DFT results

three-N-backbonded Ga dangling bond plus NH2 near the interface between Si3N4 and the polar faces of Al0.25Ga0.75N, in the Al0.25Ga0.75N layer, 0.6 Å from its metal-polar (0001) boundary with Si3N4 (interface 1) by HISS (remark: one site in one model; a metastable level in HSE06; the glass itself may hold the carrier; a lower structure may be missing; the passivant also bonds to other atoms; the carrier is trapped on other atoms nearby; its depth differs with its charge; the same calculation in HSE06 missed its lab check) => E_t − E_v (+1/0), Al0.25Ga0.75N 0.84 eV
Ga replacing Si near the interface of SiO2 on the polar Al0.25Ga0.75N surfaces, 1.2 Å into amorphous SiO2 from interface 2 (N face, (000-1), of Al0.25Ga0.75N), site bonded to 1 N + 3 O by TASK (remark: one site in one model; includes a wider rearrangement of the stack; involves a charge at which the stack's own anions bond to each other; the same calculation in HSE06 missed its lab check) => E_t − E_v (+1/-1), Al0.25Ga0.75N 0.72 eV